DFT results

1. reaction chd* → cyclo[CH2CHCHCHCHCH]* + H* on Si-terminated Mo5Si3(110), chd: 1,3-cyclohexadiene: optB88-vdW//rev-vdW-DF2 (remark: not checked against measurements) ΔE_rxn (species adsorbed separately) 0.16 eV
2. electron-induced dipolar dissociation of gaseous SiHFI2 into H⁻ and SiFI2⁺: r²SCAN-D4//ωB97X-D3(BJ) (remark: not checked against measurements) thermochemical reaction threshold ΔE(0 K) 10.50 eV
3. hydroxylated wurtzite ZnO(0001) surface at a bridging OH coverage of 5.6 nm⁻², band of the bend of OH bonded to three Zn (the higher in wavenumber of 2 such; one mode per cell) at the reacting site after the step O-H* + SiMe3(NMe2) → O-SiMe3* + HNMe2, 1.1 nm² per periodic cell: PBEsol (remark: not checked against measurements; the slab has an unscreened polarization field; the product may have lower forms; rough, from few k-points) sum of the two in-plane components of the infrared intensity per cell 18 km/mol
4. Ni3Sn (space group P63/mmc): r²SCAN + spin-orbit coupling + Boltzmann transport (remark: the same calculation in r2SCAN missed its lab check) phonon-limited electrical resistivity along a at 295 K 17.4 uOhm cm, ρc(295 K), phonon-limited 7.17 uOhm cm, ρph,avg at 295 K (average over directions) 11.8 uOhm cm
5. pseudomorphic Ni/V(100), 2 ML: r²SCAN+rVV10 (remark: the slab's magnetism may be an artefact) vacuum level relative to the Fermi level 4.38 eV, d_min between first-ML atoms and substrate V 2.41 Å, q_Bader per atom (first layer) -0.59 e, abs(ms) per atom in the topmost layer, Hirshfeld partitioning 0.03 μ_B, εd − EF (top layer) -1.06 eV
6. amorphous mixed oxide of indium, gallium and zinc in the atomic proportions 3:1:2, H atom (of a hydroxyl; nearest O at 0.995 and 1.72 Å; its O has Zn at 1.99 Å (which has 4 O), Zn at 2.04 Å (3 O), In at 2.40 Å (6 O)) at interstitial H (charge -1; as a hydroxyl; nearest metals Zn at 2.4 Å, Zn at 2.4 Å, Zn at 2.5 Å, In at 2.8 Å and In at 2.9 Å): r²SCAN (remark: such values missed their lab check, which had only other elements; a learned potential made the glass; metals trap two of the electrons, and in HSE06 such forms are almost never as stable as charge +1) ²H C_Q 0.207 MHz, asymmetry ηQ of the quadrupole coupling tensor 0.00
7. gas-phase dissociation Ag(PMe3) → Ag + PMe3: ωB97M-V//ωB97X-D3(BJ) (remark: not checked against measurements) bond cleavage energy at 0 K 0.46 eV
8. gas-phase dissociative ionization e⁻ + Ir(acac)(CO)2 → Ir(CO)2 + acac⁺ (rearranged) + 2 e⁻, acac: acetylacetonato: B2GP-PLYP-D3(BJ)//ωB97X-D3(BJ) (remark: not checked against measurements) thermochemical reaction threshold ΔE(0 K) 13.09 eV
9. NH2/NH-terminated a-Si3N4 (4.3 NH2 nm⁻², 4.3 NH nm⁻²), etch step (*N)3Si(NH2) + HF(g) + H2O(g) → (*N)3SiF + H2O(g) + NH3(g) (HF replacing NH2, with H2O as the proton's relay), reacting Si initially has N nearest neighbors at 1.72, 1.75, 1.77 and 1.77 Å and loses its bond to the one at 1.72 Å, 1.16 nm² cell: r²SCAN+rVV10 (remark: its edge-sharing tetrahedra may be unusually reactive; one patch of a glass that a learned potential made; one site of one small amorphous model; the surface is metastable, as it has a lower form) equilibrium length of the product's new Si-F bond 1.61 Å
10. ZB GaAs, nearest-neighbor N_As–Vac_As pair, lowest formation energy configuration for each q: DD-r²SCAN defect relaxation volume in charge state +3 at EF = E_VBM -4.1 Å^3, relaxation volume in charge state +3 with the Fermi level at the conduction band minimum 50.4 Å^3, lowest (most negative or least positive) strain derivative of the formation energy among defect orientations, (001) biaxial tension, charge state +3, Fermi level at the valence band maximum -28 meV/%, largest (most positive) strain derivative of the formation energy among defect orientations, (001) biaxial tension, charge state +3, Fermi level at the valence band maximum 47 meV/%, lowest slope of formation energy vs. tensile strain among defect orientations, uniaxial stress along [110], charge +3, Fermi level at the valence band maximum -41 meV/%, max ∂E_form/∂ε for [110] uniaxial stress, tension positive, maximum taken over orientations, charge state q = +3, εF = VBM 27 meV/%
11. wurtzite ZnO containing 66.7 at.% magnesium relative to total cations, film orientation (0001), biaxial strain +2%, one Mg32Zn16O48 SQS, switching path: uniform, via layered hexagonal: r²SCAN (remark: not checked against measurements) ferroelectric switching barrier 40.1 meV per formula unit, ΔE between final and initial polarization states, E_final − E_initial, with dopants kept on their original sites -0.2 meV per formula unit
12. the reaction CH3C(CH3)N* → CH3C(CH2)N* + H* on Al3Ta(110): non-spin-polarized r²SCAN+rVV10//rev-vdW-DF2 (remark: the same calculation in rev-vdW-DF2 missed its lab check; these minima needn't be the lowest) forward energy barrier measured from the nearest reactant-side minimum along the reaction path 1.177 eV, activation energy for the back reaction from the local minimum just after the saddle point 0.411 eV
13. gaseous BBrI, name: bromoiodoboron: binary-encounter-Bethe (BEB) theory on Hartree-Fock orbitals with an ωB97M-V threshold (remark: not checked against measurements) electron-impact total ionization cross section (TICS) at 10 eV 0.285 Å², electron-impact total ionization cross section (TICS) at 12 eV 0.978 Å², electron-impact total ionization cross section (TICS) at 15 eV 2.79 Å², electron-impact total ionization cross section (TICS) at 20 eV 5.62 Å², electron-impact total ionization cross section (TICS) at 30 eV 8.84 Å², electron-impact total ionization cross section (TICS) at 50 eV 10.8 Å²
14. regular O atom near the interface between a-Al2O3 and the bixbyite-structure In2O3(001) beneath it, 0.0 Å into the amorphous Al2O3 from interface 2, total charge +1, reaction: O-H → H on another O, sought towards the channel's middle: HSE06 + transition-state theory with a kT/h prefactor (remark: one path at one site in one model; the products have a lower arrangement; not checked against measurements) log10 of the ZPE-corrected reverse rate constant in s⁻¹ at 125 °C 2.2, log10 of the ZPE-corrected reverse rate constant in s⁻¹ at 400 °C 6.8
15. bare W(110), reaction Hf(NMe2)4 → C8H23HfN4* + H* (by C-H scission; Hf(NMe2)4 = tetrakis(dimethylamido)hafnium) at a full inhibitor layer of butyl(dimethylamino)dimethylsilane (bound by SiMe2(nBu)(NMe2) → SiC8H20N* + ½ H2; 2.0 per nm²), 1.48 nm² cell: rev-vdW-DF2//r²SCAN+rVV10 (remark: not checked against measurements; the inhibitors move aside, over an unknown barrier) reaction energy from the separated reactants to the adsorbed products 0.28 eV
16. the gas-phase ion-pair formation e⁻ + V(OMe) → V⁺ + OCH3⁻ + e⁻: PBE0-D3(BJ)//ωB97X-D3(BJ) (remark: not checked against measurements) thermochemical reaction threshold ΔE(0 K) 9.12 eV
17. the gas-phase dissociative electron attachment e⁻ + Mn(O2CH)2 → Mn(O2CH)⁻ + O2CH: ωB97M-V//ωB97X-D3(BJ) (remark: not checked against measurements) thermochemical reaction threshold ΔE(0 K) 4.01 eV
18. polar orthorhombic (Pca21) ZrO2 with Mn on 6.25% of the cation sites and compensating vacancies on 3.12% of the O sites, stress-free, one quasi-random Zr30Mn2O62 cell, uniform polarization reversal with the polar and spacer layers swapping roles: LDA (remark: the same calculation in r2SCAN+rVV10 missed its lab check; real films switch at far lower fields) intrinsic Ec from the steepest slope of the path (forward) 10.5 MV/cm, ideal coercive field from the steepest point of the switching energy profile, backward 5.8 MV/cm
19. the gas-phase reaction Hf(OMe)4(OMe2) → Hf(OMe)4 + Me2O: ωB97M-V//PBE0-D3(BJ) (remark: not checked against measurements) enthalpy of bond dissociation at 298 K 49.3 kJ/mol, ΔG_rxn at 298 K and 1 bar 6 kJ/mol, ΔG_rxn at 500 K and 1 bar -24 kJ/mol, ΔG_rxn at 700 K and 1 bar -53 kJ/mol
20. SiCl(CH3)2* dissociation into SiClCH3* and CH3* on Mo(110): harmonic transition-state theory on r²SCAN+rVV10//rev-vdW-DF2 (remark: the same calculation in rev-vdW-DF2 missed its lab check on barriers; only an estimate, as no saddle converged; a reactant or product has no intact minimum) log10 of the reverse rate constant in s⁻¹ at 300 °C, per site at unit coverages 7.1
21. the aqueous half-reaction [Ru(C2H3O2)(H2O)5]²⁺ + e⁻ ⇌ [Ru(C2H3O2)(H2O)5]⁺, ligand, in any protonation state: acetate: PBE0-D3(BJ)/SMD//B3LYP-D4 with 12 explicit outer waters (remark: the method's mean absolute error on like measurements is 0.19 V; a structure keeps a stray imaginary mode) standard electrode potential vs SHE 0.05 V
22. the reaction MoOCl2* → MoCl2* + O* on Si-terminated hexagonal MoSi2(10-11): harmonic transition-state theory on rev-vdW-DF2 (remark: this method missed its lab check on barriers; a bond is so stretched that an adsorbate may be little more than its pieces) log10 of the reverse rate constant in s⁻¹ at 300 °C, per site at unit coverages 4.7
23. a free-standing (-101) film of 8 cation layers cut from monoclinic (P21/c) Hf0.5Zr0.5O2, Hf and Zr in alternate planes, at -1.5% biaxial strain, bare: HSE06 on r²SCAN+rVV10 geometries (remark: not checked against measurements; the k-mesh can miss a band edge) ionisation energy I (mean of top and bottom faces) 7.38 eV, E_vac − E_CBM averaged over both faces 2.10 eV, computed VBM–CBM gap (counting any surface states) 5.27 eV
24. bare a-InGaZnO4, surface Ga atom (bonded to 3 O, and to F of the adsorbate; 1.7 Å below the adsorbate-free surface's top heavy atom; one of 2 alike) beside reacted NF3 (split into NO (with O from the slab, on O), F (on In and Zn) and 2 × F (on Ga)), surface concentration Γ = 0.86 nm⁻²: r²SCAN+rVV10 (remark: one small patch, and a learned potential made the glass; other products may be lower) length of the shortest gallium–oxygen bond 1.80 Å, Ga-O bond length (max) 1.85 Å, distance from surface Ga to the bonded F atom of the adsorbate 1.86 Å